Simulation summary

GaP (space group F-43m), knocked-on phosphorus atom, 144-atom simulation box at 0 K, one trajectory at recoil energy 15.7 eV, 4 bonded Ga neighbours, knock-on along [1 0.08 0.09] at 55° to the direction towards one of them, Ga atom 4.3 Å forward along the recoil axis and 1.4 Å off it; r²SCAN molecular dynamics; number of vacant Ga sites left: 0.00; number of vacant P sites left: 1; number of atoms left out of place (interstitial, shifted or on another element's site): 3; number of atoms that took a like atom's site: 0.00; final distance of the struck atom from its site: 4.2 Å
GaSb (space group F-43m), knocked-on gallium atom, 7.57 eV PKA bonded to 4 Sb, 144-atom supercell, 0 K, recoil along [0.27 -0.77 1], 48° from the direction to a bonded neighbor, impact parameter 1.1 Å relative to the Ga atom 4.2 Å ahead, single trajectory; r²SCAN molecular dynamics; number of vacant Ga sites left: 1; number of vacant Sb sites left: 0.00; number of atoms left out of place (interstitial, shifted or on another element's site): 1; number of atoms that took a like atom's site: 0.00; final distance of the struck atom from its site: 5.2 Å
InGaZnO4, knocked-on oxygen atom, layered Ga/Zn-ordered structure (b < a < c), PKA bonded to 1 Ga and 3 In, 182-atom supercell at 0 K, recoil along [1 -0.25 -0.31], 65° from aiming at a bonded neighbour, passing 0.7 Å from the O atom 4.5 Å ahead, one trajectory after a 13.1 eV recoil; r²SCAN molecular dynamics; number of vacant Ga sites left: 0.00; number of vacant In sites left: 0.00; number of vacant O sites left: 1; number of vacant Zn sites left: 0.00; number of atoms left out of place (interstitial, shifted or on another element's site): 2; number of atoms that took a like atom's site: 0.00